DFT results

PtSbS (P2_13) by DFT (r2SCAN) => V/N 20.3 Å^3/atom